DFT results

[r²SCAN with HSE06 band edges] GaAl₃P₄ (P4̄3m), Er atom occupying an Al lattice site (Er(Al)), an ordered alloy, with the pure elements as reservoirs (remark: the guest's 4f shell is frozen; not checked against measurements): midgap formation energy = 0.06 eV, defect charge state q (EF at midgap) = 0.00 e
[r²SCAN+rVV10 with HSE06 band edges] In₃AlAs₄ (P4̄3m), Cu atom occupying an Al lattice site (Cu(Al)), an ordered alloy, with the pure elements as reservoirs (remark: not checked against measurements): midgap formation energy = 2.41 eV, defect charge state q (EF at midgap) = -1 e
[rev-vdW-DF2 with HSE06 band edges] sinoite (Si₂ON₂), P atom occupying a N lattice site (P(N)), with the pure elements as reservoirs (remark: not converged with the cell's size; not checked against measurements): midgap formation energy = 3.88 eV, defect charge state q (EF at midgap) = 0.00 e
[hybrid DFT (HSE06)] 4H-SiC (P63mc), Ir on C's site, on the 2a site with 4 Si neighbours at a mean 1.89 Å, with the pure elements as reservoirs (remark: a hybrid suits this metal reservoir poorly; not checked against measurements): midgap formation energy = 3.79 eV, defect charge state q (EF at midgap) = 1 e, formation energy in the +1 charge state with the Fermi level at the valence band maximum = 2.23 eV, formation energy in the 0 charge state with the Fermi level at the valence band maximum = 4.75 eV, formation energy in the -1 charge state with the Fermi level at the valence band maximum = 7.29 eV
[r²SCAN with HSE06 band edges] zinc-blende CdS, Ge atom occupying a S lattice site (Ge(S)), with the pure elements as reservoirs (remark: not checked against measurements): midgap formation energy = 4.04 eV, defect charge state q (EF at midgap) = 0.00 e
[rev-vdW-DF2 with HSE06 band edges] zinc-blende GeSi (F-43m), Gd on Si's site, with the pure elements as reservoirs (remark: not converged with the cell's size; the guest's 4f shell is frozen; not checked against measurements): midgap formation energy = 1.50 eV, defect charge state q (EF at midgap) = -1 e
[r²SCAN with HSE06 band edges] rutile SnO₂ (P4₂/mnm), F atom occupying an O lattice site (F(O)), with the pure elements as reservoirs (remark: not checked against measurements): midgap formation energy = -1.85 eV, defect charge state q (EF at midgap) = 1 e
[rev-vdW-DF2 with HSE06 band edges] rutile MgF₂, As at an interstitial site (Asᵢ), with the pure elements as reservoirs (remark: a lower state may be missing; not checked against measurements): midgap formation energy = 5.94 eV, defect charge state q (EF at midgap) = 1 e
[hybrid DFT (HSE06)] cubic InP (F4̄3m), Mg atom occupying an In lattice site (Mg(In)), with the pure elements as reservoirs (remark: not checked against measurements): midgap formation energy = -0.13 eV, defect charge state q (EF at midgap) = -1 e, formation energy in the -1 charge state with the Fermi level at the valence band maximum = 0.58 eV
[hybrid DFT (HSE06)] 2H-MoSe₂, Ta at an interstitial site (Taᵢ), with the pure elements as reservoirs (remark: a lower state may be missing; a hybrid suits this metal reservoir poorly; not checked against measurements): midgap formation energy = 4.16 eV, defect charge state q (EF at midgap) = 2 e, formation energy in the +3 charge state with the Fermi level at the valence band maximum = 2.58 eV, formation energy in the +2 charge state with the Fermi level at the valence band maximum = 2.74 eV, formation energy in the -1 charge state with the Fermi level at the valence band maximum = 5.52 eV
[r²SCAN with HSE06 band edges] HfZrO4 (P21), interstitial Na, an ordered alloy, with the pure elements as reservoirs (remark: a lower state may be missing; not checked against measurements): midgap formation energy = 2.02 eV, defect charge state q (EF at midgap) = 1 e
[hybrid DFT (HSE06)] corundum-type Ga₂O₃, Pt atom occupying a Ga lattice site (Pt(Ga)), with the pure elements as reservoirs (remark: a lower state may be missing; a hybrid suits this metal reservoir poorly; not checked against measurements): midgap formation energy = 3.81 eV, defect charge state q (EF at midgap) = 1 e, formation energy in the +2 charge state with the Fermi level at the valence band maximum = 1.04 eV, formation energy in the +1 charge state with the Fermi level at the valence band maximum = 1.49 eV, formation energy in the 0 charge state with the Fermi level at the valence band maximum = 5.34 eV, formation energy in the -1 charge state with the Fermi level at the valence band maximum = 9.86 eV
[rev-vdW-DF2 with HSE06 band edges] α-TeO₂, Al atom occupying a Te lattice site (Al(Te)), with the pure elements as reservoirs (remark: not checked against measurements): midgap formation energy = -4.05 eV, defect charge state q (EF at midgap) = -1 e
[r²SCAN with HSE06 band edges] B-Ta₂O₅, Pb atom occupying a Ta lattice site (Pb(Ta)), with the pure elements as reservoirs (remark: not checked against measurements): midgap formation energy = 8.34 eV, defect charge state q (EF at midgap) = -1 e
[r²SCAN with HSE06 band edges] GeSi₃ (P4̄m2), Fe atom occupying a Ge lattice site (Fe(Ge)), an ordered alloy, with the pure elements as reservoirs (remark: not checked against measurements): midgap formation energy = 2.44 eV, defect charge state q (EF at midgap) = 0.00 e
[r²SCAN with HSE06 band edges] polar orthorhombic ZrO₂, C atom occupying a Zr lattice site (C(Zr)), with the pure elements as reservoirs (remark: not checked against measurements): midgap formation energy = 9.10 eV, defect charge state q (EF at midgap) = 0.00 e
[rev-vdW-DF2 with HSE06 band edges] CuAu-ordered GaAlAs₂ (P4̄m2), Ag atom occupying a Ga lattice site (Ag(Ga)), an ordered alloy, with the pure elements as reservoirs (remark: not checked against measurements): midgap formation energy = 2.16 eV, defect charge state q (EF at midgap) = -1 e
[r²SCAN with HSE06 band edges] α-Si3N4 (P31c), P on N's site, on the 6c site with 3 Si neighbours at a mean 1.73 Å, with the pure elements as reservoirs (remark: not converged with the cell's size; not checked against measurements): midgap formation energy = 4.96 eV, defect charge state q (EF at midgap) = 0.00 e
[hybrid DFT (HSE06)] bixbyite In₂O₃, F atom occupying an O lattice site (F(O)), with the pure elements as reservoirs (remark: not checked against measurements): midgap formation energy = -2.36 eV, defect charge state q (EF at midgap) = 1 e, formation energy in the +1 charge state with the Fermi level at the valence band maximum = -3.66 eV
[r²SCAN with HSE06 band edges] cuprite Cu₂O, Cl at an interstitial site (Clᵢ), with the pure elements as reservoirs (remark: a lower state may be missing; not checked against measurements): midgap formation energy = 0.68 eV, defect charge state q (EF at midgap) = 0.00 e
[hybrid DFT (HSE06)] wurtzite InN (P6₃mc), H at an interstitial site (Hᵢ), with the pure elements as reservoirs (remark: an unsure finite-size correction; not checked against measurements): midgap formation energy = -0.55 eV, defect charge state q (EF at midgap) = 1 e, formation energy in the +1 charge state with the Fermi level at the valence band maximum = -0.89 eV
[rev-vdW-DF2 with HSE06 band edges] tetragonal PbTiO₃, S atom occupying an O lattice site (S(O)), on the 1b site with 1 Ti neighbours at a mean 1.76 Å, with the pure elements as reservoirs (remark: not checked against measurements): midgap formation energy = 3.13 eV, defect charge state q (EF at midgap) = 0.00 e
[hybrid DFT (HSE06)] B-Nb₂O₅ (C2/c), Mo at an interstitial site (Moᵢ), with the pure elements as reservoirs (remark: a lower state may be missing; the guest may have taken a host atom's site; a hybrid suits this metal reservoir poorly; not checked against measurements): midgap formation energy = -3.98 eV, defect charge state q (EF at midgap) = 5 e, formation energy in the +5 charge state with the Fermi level at the valence band maximum = -14.40 eV
[hybrid DFT (HSE06)] Zn₄SeS₃ (P4̄3m), As atom occupying a Se lattice site (As(Se)), an ordered alloy, with the pure elements as reservoirs (remark: not checked against measurements): midgap formation energy = 2.07 eV, defect charge state q (EF at midgap) = -1 e, formation energy in the +1 charge state with the Fermi level at the valence band maximum = 2.15 eV, formation energy in the 0 charge state with the Fermi level at the valence band maximum = 2.65 eV, formation energy in the -1 charge state with the Fermi level at the valence band maximum = 3.58 eV
[hybrid DFT (HSE06)] WO₃ (P2₁/c), N at an interstitial site (Nᵢ), with the pure elements as reservoirs (remark: a lower state may be missing; not checked against measurements): midgap formation energy = 1.54 eV, defect charge state q (EF at midgap) = 3 e, formation energy in the +3 charge state with the Fermi level at the valence band maximum = -3.12 eV, formation energy in the +1 charge state with the Fermi level at the valence band maximum = 1.34 eV, formation energy in the 0 charge state with the Fermi level at the valence band maximum = 3.86 eV
[r²SCAN with HSE06 band edges] tetragonal BaTiO₃, Mg at an interstitial site (Mgᵢ), with the pure elements as reservoirs (remark: the perfect host is probably unstable at 0 K; a lower state may be missing; not checked against measurements): midgap formation energy = -0.78 eV, defect charge state q (EF at midgap) = 2 e
[hybrid DFT (HSE06)] cubic AlP, Ru at an interstitial site (Ruᵢ), with the pure elements as reservoirs (remark: a lower state may be missing; a hybrid suits this metal reservoir poorly; not checked against measurements): midgap formation energy = 1.59 eV, defect charge state q (EF at midgap) = 1 e, formation energy in the +2 charge state with the Fermi level at the valence band maximum = -0.35 eV, formation energy in the +1 charge state with the Fermi level at the valence band maximum = 0.45 eV, formation energy in the 0 charge state with the Fermi level at the valence band maximum = 1.85 eV, formation energy in the -2 charge state with the Fermi level at the valence band maximum = 6.19 eV
[r²SCAN with HSE06 band edges] cubic BAs, Ta at an interstitial site (Taᵢ), with the pure elements as reservoirs (remark: a lower state may be missing; not checked against measurements): midgap formation energy = 6.05 eV, defect charge state q (EF at midgap) = 1 e
[r²SCAN with HSE06 band edges] GaAl₇N₈ (Cm), Ti atom occupying a Ga lattice site (Ti(Ga)), an ordered alloy, with the pure elements as reservoirs (remark: not checked against measurements): midgap formation energy = -1.66 eV, defect charge state q (EF at midgap) = 1 e
[hybrid DFT (HSE06)] α-NbO2 (I41/a), Br on O's site, on the 16f site with 3 Nb neighbours at a mean 2.04 Å, with the pure elements as reservoirs (remark: a lower state may be missing; not checked against measurements): midgap formation energy = 5.49 eV, defect charge state q (EF at midgap) = 1 e, formation energy in the +1 charge state with the Fermi level at the valence band maximum = 4.74 eV, formation energy in the 0 charge state with the Fermi level at the valence band maximum = 5.79 eV
[r²SCAN+rVV10 with HSE06 band edges] ZnTe (F4̄3m), C at an interstitial site (Cᵢ), with the pure elements as reservoirs (remark: a lower state may be missing; not checked against measurements): midgap formation energy = 5.33 eV, defect charge state q (EF at midgap) = 0.00 e
[hybrid DFT (HSE06)] zinc-blende GaP (F4̄3m), Cl at an interstitial site (Clᵢ), with the pure elements as reservoirs (remark: a lower state may be missing; not checked against measurements): midgap formation energy = 2.57 eV, defect charge state q (EF at midgap) = 1 e, formation energy in the +1 charge state with the Fermi level at the valence band maximum = 1.44 eV, formation energy in the -1 charge state with the Fermi level at the valence band maximum = 4.66 eV